Crystal & System & Functional & Remark & Average Z*_Born(Si) [e] & Average Z*_Born(Hf) [e] & Average Z*_Born(Zr) [e] & Average Z*_Born(O) [e] \\
\hline
tetragonal (P42/nmc) Hf0.5Zr0.5O2 with Si on 6.25% of the cation sites & clamped to the polar phase's (111) plane at -2% biaxial strain, in its own lowest orientation, one quasi-random Hf15Zr15Si2O64 cell & r2SCAN+rVV10 & the tetragonal cell is distorted, and is tetragonal only on average & 3.91 & 5.22 & 5.28 & -2.58 \\